the gas-phase ion-pair formation e⁻ + CoCp(CO)(NCMe) → Co(CO)(NCMe)⁺ + Cp⁻ + e⁻ (NCMe: acetonitrile) was studied in PBE0-D3(BJ)//ωB97X-D3(BJ) (remark: not checked against measurements; a ground state's spin is unsure), where its thermodynamic threshold (T = 0 K) equals 6.56 eV.

An O atom (bonded to 1 Ga and 3 Zn; 2.77 Å from the defect) at an O vacancy holding two H (charge +2; as one H on metal and a hydroxyl; the missing O was bonded to 2 Ga and 1 Zn; nearest metals Ga at 1.7 Å, Zn at 2.0 Å, Ga at 2.9 Å, Zn at 3.0 Å and Ga at 3.3 Å) in amorphous Ga-Zn oxide (Ga:Zn = 1:5) was studied in DFT-r2SCAN (remark: not checked against measurements; a learned potential made the glass; without the cell's charged background, about 0.2 eV higher per unit of positive charge; with the core hole its sign may differ), where its O 1s XPS binding energy shift (initial-state approximation) referenced to the mean of all O sites in the defect-free film equals 0.71 eV and its O 1s BE shift (initial state only, same atom, defective minus pristine) equals 0.29 eV.

Within PBEsol on r2SCAN geometries, an extra Be atom in amorphous fluorosilicate glass (SiOF) with 7% F (q = +1, midgap Fermi level, mean over the most stable site in each supercell) (remark: not checked against measurements; the glass is a bond-switching model) is found to have a solution energy relative to bulk Be of 1.89 eV and a solution energy relative to a free Be atom of -2.10 eV.

*CH3OH → *CH3O + *H on Mo(321) predosed with iodine to 6.3 atoms nm⁻² (A = 1.11 nm²) was studied in RPBE//rev-vdW-DF2 (remark: the layer rearranges into a higher form than its reference, and a lower one may exist), where its intrinsic activation energy of the surface step, from the adsorbed reactant equals 0.82 eV, its Ea,rev (from separately adsorbed products) equals 1.81 eV and its ΔΔE_TS (covered − clean, each vs. gas phase) equals 0.85 eV.

Within r2SCAN+rVV10, O3 on Pt(111) with one fcc-hollow O per four surface Pt atoms in a (2×2) arrangement (coverage 0.94 per nm², reacted: split into O2 (on Pt) and O (on Pt), 1 O-O bond opened) (remark: not checked against measurements; other products may be lower) is found to have an energy of reactive adsorption from the gas phase, negative for exothermic adsorption of -2.54 eV.

One impact of a neutral 35 eV Ar atom on rearranged form of amorphous Si3N4 with F and NH (incident along the normal, aimed at a point 0.1 Å from the highest Si atom, on a line that passes 0.69 Å from F 0.6 Å above the top and 0.10 Å from Si 0.8 Å below the top, slab at 0 K) was studied in PBEsol on r2SCAN geometries (remark: not checked against measurements; a longer run might end differently; one trajectory, not a mean; a learned potential made the glass), where its net impact-induced energy change after slab relaxation, counting departed species at rest and taking the unimpacted slab plus free projectile as zero equals 2.29 eV.

Within HISS, Bi on Si's site next to interstitial Si in diamond cubic Si [Fd-3m] (net spin 1 μB at charge +2 and 0 μB at charge +1, in a metastable form at charge +1) (remark: one charge is never the lowest (negative U); it has rearranged away from the named sites; the pair isn't bound at some charges; such values missed their lab check) is found to have an emission FWHM at 0 K for electron capture in charge state +2 of 0.12 eV and a PL band width W(0 K) for hole capture by the +1 state of 0.18 eV.

Cleavage through a sheet of Mo on Ir sites in the (111) plane of Ir [Fm-3m] (3.91 Mo per nm² or 1 per 4 primitive cells of the plane, neutral cell, cut between atomic planes 2.22 Å apart) was studied in PBEsol on rescaled r2SCAN geometries (remark: not checked against measurements), where its energy per unit cross-sectional area to cleave into two relaxed surfaces equals 5.56 J/m^2.

Within harmonic transition-state theory on r2SCAN+rVV10//rev-vdW-DF2, H2 dissociation (H2* → 2 H*) on Ru(0001) with 3.9 preadsorbed C2H5 per nm² (A = 1.02 nm²) (remark: the same calculation in rev-vdW-DF2 missed its lab check on clean surfaces' barriers; any barrier to entering the layer is left out) is found to have a common logarithm of the reaction probability per surface collision from the gas phase at 300 °C, layer blocking not included of 0.0.

Within r2SCAN+rVV10, Re_3 on single-layer MoS2 (lowest-energy structure found, unreacted with the surface) (remark: this method missed its lab check; rests on an intact structure that is metastable against reacting with the surface) is found to have a formation energy per atom with respect to bulk metal of 4.12 eV and a per-atom atomization energy of the supported cluster, to free atoms and the bare surface of 3.84 eV.

An O atom (in C10H24N3O3W; bonded to 2 O) of the adsorbed product of the step O-W(NtBu)2(NMe2)* + O3 → O-W(NtBu)2(NMeCH2-OOOH)* (earlier: W(NtBu)2(NMe2)2 binds at O-H and loses NMe2 as HNMe2) on low-cristobalite SiO2 (101) facet terminated by single silanols at 4.9/nm² (adsorbate coverage of 0.61 per nm²) was studied in r2SCAN on r2SCAN+rVV10 geometries (remark: the product may have lower forms; less sure, as electrons probably drifted into a level that the hole pulls down), where its Bader charge of O with the core hole (hole charge included) equals 0.03 e and its adsorbate Bader electron gain in the core-hole state (overstates charge transfer) equals 0.15.

the TaN/Al0.86B0.14N/TaN stack in short circuit ((0001)-oriented wurtzite film, Ta-terminated (111) electrodes) (8 cation planes thick, ordered alloy with zigzag chains of the rarer cation, rock-salt TaN strained to fit the film, single domain, at the interface that the polarization points toward) was studied in r2SCAN+rVV10 (remark: not checked against measurements; an interface reacted; the film reconstructed here), where its interface distance d from the film's terminal cations to the electrode's first atomic layer equals 2.51 angstrom, its electrode rumpling (first atomic layer) equals 0.36 angstrom, its Bader charge summed over the near half of the electrode, per interface area equals -0.17 e/nm², its average Bader charge of the film's outermost N atoms equals -2.33 e and its z(outermost N) − z(outermost cations) in the film (z pointing outward) equals 1.15 angstrom.

zinc blende GaN with Sr on 25% of the cation sites and Ti on 25% of the cation sites (stress-free, one quasi-random Ga24Sr12Ti12N48 cell) was studied in HSE06 on r2SCAN+rVV10 geometries (remark: not checked against measurements), where its valence-band-edge shift from the wurtzite phase, referenced to the anions equals 0.32 eV and its CBO with respect to the wurtzite phase (anion-aligned, positive if higher than in wurtzite) equals -0.45 eV.

Within optB86b-vdW on r2SCAN geometries, Pd diffusing by the vacancy mechanism in tungsten disilicide [I4/mmm] (on the W sublattice, in a pair with one W vacancy) (remark: not checked against measurements; an upper bound; activation energies built on it missed their lab check) is found to have an Em in the (001) plane of 6.40 eV, an upper bound on the 3D migration barrier of 7.34 eV and a highest saddle-point energy for solute jumps, relative to the most stable solute–vacancy pair of 2.92 eV.

An N atom (in H3N2; bonded to H and N, and to In of the surface) of the adsorbed product of the step N2H4 → NHNH2* + H* (N2H4 dissociates at a bond to H) on bare InAs(110) (coverage 0.64 per nm²) was studied in r2SCAN on r2SCAN+rVV10 geometries (remark: the product may have lower forms), where its N Bader charge (ground state) equals -0.89 e, its Bader charge of N with the core hole (hole charge included) equals -0.87 e and its adsorbate Bader electron gain in the core-hole state (overstates charge transfer) equals 0.44.

perovskite BaTiO3 with 1 Ga substituting for Ti and 1 H interstitial per 8 formula units (most favorable arrangement found, cell and ions relaxed, space group P1, pseudo-cubic axes with a ≤ b ≤ c, monodomain fixed-strain response at 0 K) was studied in DFT-PBEsol (remark: the same calculation in r2SCAN+rVV10 missed its lab check; the cell is polar, so this may be a frozen ferroelectric's response), where its a-axis large-signal dielectric constant κ for a ±1 MV/cm field swing equals 160, its field-induced polarization along a at 1 MV/cm (stiffer sense) equals 13.82 μC/cm2, its energy storage density at 1 MV/cm along the a axis, in the stiffer sense equals 5.82 J/cm³, its polarization change ΔP along a under 1 MV/cm applied in the dielectrically softer sense equals 14.41 μC/cm2 and its ESD at 1 MV/cm along a (softer bias polarity) equals 4.05 J/cm³.

the aqueous reaction with reactants H3PO4 and Se(GeH3)(GeH2OH) and products P(O)(OH)2(OGeH2OH) and SeH(GeH3) (solutes in molecular (undissociated) form, 1 M in pure water, implicit solvation only) was studied in DLPNO-CCSD(T)/CBS//B3LYP-D4 plus ωB97M-V/SMD solvation (remark: checked against only a few measurements), where its ΔrG(25 °C) equals 12.7 kJ mol⁻¹.

Within transition-state theory on rev-vdW-DF2//r2SCAN+rVV10, the reaction GeH4(g) → GeH3* + H* (dissociative adsorption; GeH3 goes to the C atom and H to the Si atom) at two bonded surface atoms (bare Si and bare C) on otherwise H-covered 4H-SiC(11-20) (1.07 nm² cell) (remark: r2SCAN+rVV10 missed its lab check on barriers) is found to have a log10 of the reaction rate per free site (s⁻¹) from the gas phase at 1 Torr and 1100 °C of 2.8, a log10 of the reaction rate per free site (s⁻¹) from the gas phase at 1 Torr and 1350 °C of 2.9 and a log10 of the reaction rate per free site (s⁻¹) from the gas phase at 1 Torr and 1600 °C of 3.0.

Re migration by the vacancy mechanism in RuAl [Pm-3m] (starting from Re on Ru's site and a vacancy of Ru, whose lowest pair has Re moved to Al's site) was studied in optB86b-vdW on r2SCAN geometries (remark: the same calculation in r2SCAN missed its lab check; an upper bound), where its activation energy of diffusion at a fixed vacancy concentration equals 2.10 eV.

an unsupported (100) thin film of fluorite-structured CeO2 (Fm-3m) with 6 cation layers (29 Å² surface cell, each side modified by 1 × (−3 O, +2 N)) was studied in PBEsol on r2SCAN+rVV10 geometries (remark: not checked against measurements), where its specific surface energy (mean of both faces, relative to the crystal and free NH3 and H2O at 0 K) equals 4.07 J/m^2, its energy relative to the bulk cubic (fluorite, Fm-3m) phase and free NH3 and H2O at 0 K equals 1246.5 meV per cation, its ΔE_rxn for the bare film reacting with NH3 to release H2O, per 3 O exchanged for 2 N (negative = exothermic) equals 4.467 eV and its magnitude of the vacuum potential step across the slab equals 0.00 eV.

Within RPBE on r2SCAN geometries, Ir_Nb substitutional defect in amorphous NbN (averaged over sites) (remark: not checked against measurements; a learned potential made the glass; some hops don't start from their lowest state; sites were chosen for an easy hop of the host's atom) is found to have a binding energy to a neighboring Nb vacancy (positive = attractive) of -0.29 eV.

Within optB88-vdW//rev-vdW-DF2, the elementary step *EtCp + *O → *cyclo[C(CHCH3)CHCHCHCH] + *OH over Rh(100) (remark: not checked against measurements) is found to have a ΔE_rxn (species adsorbed separately) of -0.46 eV.

Within DFT-r2SCAN, an O atom (bonded to 2 In and 2 Ga; 3.22 Å from the defect) at an O vacancy (charge +2; the missing O was bonded to 1 In and 2 Ga; nearest metals Ga at 1.9 Å, Ga at 2.1 Å, In at 2.1 Å, In at 3.3 Å and Ga at 3.5 Å) in amorphous oxide with a metal composition of In:Ga:Zn = 3:2:1 (remark: such values missed their lab check; a learned potential made the glass; includes a lasting rearrangement of the glass) is found to have a ¹⁷O C_Q of 2.94 MHz and a ηQ of 0.30.

Within r2SCAN+rVV10, one N2 molecule in a-Hf2Si2O5N2 (at one cell's bottleneck, in a ring of 2 Hf, 4 Si, 2 N and 4 O atoms, centred 1.79 Å from the nearest atom of the undisturbed glass, closest contact N to O 2.28 Å, at the transition state) (remark: a learned potential made the glass; for the intact gas, which may also react with the glass) is found to have an overall charge on the molecule by Bader partitioning of -0.16 e, a bond length of the molecule of 1.131 angstrom, a maximum atomic displacement of the glass of 0.64 angstrom and a host strain energy of 0.95 eV.

Within RPBE//rev-vdW-DF2, the reaction Si2Cl6* → SiCl2SiCl3* + Cl* on Ni-terminated δ-Ni2Si(100) (axes b < a < c) precovered with 3.8 CO per nm² (A = 1.05 nm²) (remark: the layer rearranges into a higher form than its reference, and a lower one may exist; DFT didn't follow the whole path; it binds differently on the clean surface; the clean surface's value is doubtful) is found to have a ΔΔE_TS (covered − clean, each vs. gas phase) of 0.93 eV.

Within r2SCAN+rVV10, a gain peak (mostly the umbrella of CH3 bonded to Si) in the infrared difference spectrum (after less before, reacting groups only, field normal to the surface, 20 cm-1 line width) of the step SiMe3(NMe2) → SiMe3* + NMe2* on bare Cu(100) (1.0 nm² cell) (remark: such values missed their lab check in r2SCAN+rVV10; the product may have lower forms) is found to have a ν̃_harm of 1254 cm^-1.

Within HSE06 ΔSCF on r2SCAN+rVV10 geometries, a C atom (in C8H20N2OTa; bonded to 3 H and C; C-C 1.52 Å) of the adsorbed product of the step O-Ta(NtBu)(NEt2)2* + H2O → O-Ta(NtBu)(NEt2)(OH)* + HNEt2 (earlier: Ta(NtBu)(NEt2)3 binds at O-H and loses NEt2 as HNEt2) on Ta2O5 (amorphous, 4.7 surface OH per nm²) (adsorbate coverage of 0.79 per nm²) (remark: its lab check passed, but had no case like this; one small patch, and a learned potential made the glass; the surface is metastable, as it has a lower form; the product may have lower forms) is found to have a C 1s core ionization energy (relative to the vacuum level of the surface with no adsorbate, calibrated using one experimental peak) of 289.75 eV.

Within DFT-r2SCAN, an O atom (bonded to 2 In and 2 Zn; to 2 In and 1 Zn without the defect; 2.88 Å from the defect) at interstitial H (charge -1; as H on metal; nearest metals In at 1.8 Å, Zn at 2.5 Å, Zn at 2.6 Å, Zn at 2.7 Å and Zn at 3.2 Å) in amorphous In-Zn oxide (In:Zn = 1:3) (remark: not checked against measurements; a learned potential made the glass; usually not the lowest form at this charge; without the cell's charged background, about 0.2 eV higher per unit of positive charge; with the core hole its sign may differ) is found to have an O 1s XPS binding energy shift (initial-state approximation) referenced to the mean of all O sites in the defect-free film of -0.35 eV and an O 1s BE shift (initial state only, same atom, defective minus pristine) of -0.03 eV.

Within r2SCAN-D4//ωB97X-D3(BJ), the gas-phase reaction Ru(EtCp)(dmpd) + Si(NH2)4 → Ru(dmpd)(NH2) + Si(NH2)3(cyclo[C(CH2CH3)CHCHCHCH]) (second reactant: a molecular model of an amino group; surface modeled: silicon nitride; dmpd: 2,4-dimethylpentadienyl) (remark: not checked against measurements) is found to have a reaction enthalpy ΔHr (298 K) of 287.4 kJ mol⁻¹.

An N atom (in C2H6N; bonded to 2 C, and to Al of the surface) of reacted Sn(NMe2)4 (split into C4H12N2Sn (on Al and N), C2H6N (on Al and N) and C2H6N (on Al)) on bare AlN(10-10) (coverage 0.59 per nm²) was studied in r2SCAN on r2SCAN+rVV10 geometries (remark: other products may be lower), where its N Bader charge (ground state) equals -1.45 e, its Bader charge of N with the core hole (hole charge included) equals -1.30 e and its adsorbate Bader electron gain in the core-hole state (overstates charge transfer) equals 0.17.

the aqueous cleavage of the Ga-O bond of Ga(OH)2(H2O)-OSn(OH)3 (a cluster model of an oxide of In, Ga, Zn or Sn, such as IGZO or ITO) by water (3 further explicit waters, in pure water, hydrolysis) was studied in LC-ωPBE-D3(BJ)/SMD//B3LYP-D4 (remark: this method missed its lab check; the change with temperature is unreliable; the metal has fewer neighbors than in many solids, so may react far more easily than its film; the metal may hold too few waters; ωB97M-V's barriers on metals are below measured ones; forms with a further bridge, which can be much lower, were left out), where its lg(k/s⁻¹) per bond from Eyring theory in pure H2O at 80 °C equals 8.4 and its lg(k/s⁻¹) per bond from Eyring theory in pure H2O at 160 °C equals 9.4.

A Ga atom (bonded to 5 O; 3.87 Å from the defect) at an O vacancy (charge 0; the missing O was bonded to 4 In; nearest metals In at 1.6 Å, In at 2.2 Å, In at 2.2 Å, In at 2.6 Å and In at 3.6 Å) in indium gallium oxide (amorphous, 2 In per 1 Ga) was studied in DFT-r2SCAN (remark: such values missed their lab check; a learned potential made the glass), where its C_Q (e²qQ/h) of ⁷¹Ga equals 14.9 MHz and its ηQ equals 0.50.